First-principles data

DFT-r2SCAN gives GdB3O6 (space group P-1) an energy by which FM order is favored over the best competing order of -1 meV per magnetic atom. r²SCAN+U gives Ca4CrV3O12 (space group P-1) an energy by which FM order is favored over the best competing order of -12 meV per magnetic atom. r²SCAN+U gives CaCu₂O₃ (space group Cmmm) an energy by which FM order is favored over the best competing order of -167 meV per magnetic atom. r²SCAN+U predicts that Cu2PdO3 (space group Cccm) has an energy by which FM order is favored over the best competing order of -34 meV per magnetic atom.